First-principles data

According to MS-B86bl, a substitutional mercury impurity at the indium site (HgIn) in D019 Ti3In (P63/mmc, no. 194) (sublattice concentration 1/6) (remark: doubtful: the average over energy may be far from the value at the Fermi level itself, and can even change the other way) has a density of electronic states g(E) within roughly 0.4 eV on either side of the Fermi level of 1.236 states/eV per atom.
At the hybrid DFT (HSE06) level, In substituting for Zn in FrZnAs (P-6m2) (1 in 12) shows a theoretical largest spacing between adjacent energy levels near the Fermi level of 0.599 eV and a theoretical occupied-unoccupied gap of 0.000 eV.
At the r2SCAN+D3(BJ)-ATM level, a substitutional calcium impurity at the tin site (CaSn) in K2NiF4-type barium orthostannate (sublattice concentration 1/5) shows a net spin magnetic moment per cell of 2 μB and a maximum local spin moment of 0.407 μB.
According to r2SCAN+SOC, a neutral missing aluminum atom (VAl) in Y2ZnAl (Fm-3m, no. 225) (32-atom simulation cell, with respect to the elemental phases) has a defect formation enthalpy ΔHf of 1.88 eV.
According to DFT-PBEsol, a (0001) film of MoRu2 (about 13 Å thick, with Ni for the outermost Ru) has a work function Φ of 4.36 eV.
At the DFT (r2SCAN) level, Sr2ZnNSb (P21/m, no. 11) shows a cell length a of 7.102 Å, a cell length b of 4.198 Å and a cell length c of 8.845 Å.
At the r2SCAN+rVV10 level, Ba3RuFe2O9 (P-3m1, no. 164) shows a mean atomic volume of 12.6 A^3/atom.
At the DFT (r2SCAN) level, Hg2Zn4S2TeSe3 (Cm, no. 8) (remark: doubtful: it includes the strain energy of another functional's geometry) shows an E_form of -0.59 eV/atom.